DFT results

| compound | space group | case | functional | result |
|---|---|---|---|---|
| Cd5SSeTe3 | R3m | uniaxial strain ε = +1.6% along [0001] | r2SCAN | strain energy per atom 1.439 meV atom⁻¹; tension-positive uniaxial stress 0.911 GPa |
| Lu2S2Te | Immm | - | PET-OMat-S (machine-learned potential) | VRH shear modulus G 26.25 GPa; E_VRH 66.90 GPa; VRH Poisson's ratio 0.274; speed of sound (longitudinal, polycrystalline) 3.653 km/s; vt (polycrystal) 2.037 km/s; ΘD (elastic) 221.2 K |